DFT results

- MgCdZn2O4 (Pmm2): PET-OMAD-S+D3(BJ) (machine-learned potential) (remark: without LO-TO splitting) ω_max(Γ) 561 cm-1
- Ag2ScInS4 (I-4, No. 82), shear strain of +2.4% between the [001] and [100] directions: r2SCAN+D3(BJ) strain energy per atom 0.620 meV atom⁻¹, shear component of the stress tensor 0.347 GPa
- TiSn3S4Se4 (P3m1, No. 156): r2SCAN+D3(BJ) mass density 4.910 g cm⁻³, nearest-neighbor distance averaged over all atoms 2.544 Å, lattice constant a 7.411 Å, cell parameter along the c axis 6.031 Å, ⟨d_NN⟩ (Ti site, 6-fold coordination) 2.545 Å
- HgBe3Se3Te (P3m1): AM05 electronic DOS in a window of about ±0.2 eV centered on the Fermi energy 0.365 states/eV per atom
- Ra2MgCaSe4 (P2/m, No. 10): r²SCAN ⟨d_NN⟩ (Ra site, 6-fold coordination) 3.335 Å
- Rb3NbSeTe3 (R3m, No. 160), (0001) biaxial strain, ε = -1.2%: GGA-PBEsol (remark: without LO-TO splitting) ω_max(Γ) 314 cm-1
- Mg2CdZnO4 (P-42m, No. 111): PBEsol+U elastic modulus C13 109.0 GPa, elastic modulus C33 137.3 GPa, elastic modulus C44 56.98 GPa, Poisson's ratio (Voigt–Reuss–Hill average) 0.368, polycrystalline longitudinal sound velocity 5.962 km s⁻¹, shear sound speed (polycrystalline) 2.725 km s⁻¹
- NbRhCo4 (F-43m): PET-OMat-S (machine-learned potential) polycrystalline longitudinal sound velocity 5.681 km s⁻¹, shear sound speed (polycrystalline) 2.978 km s⁻¹, Debye temperature (elastic) 428.1 K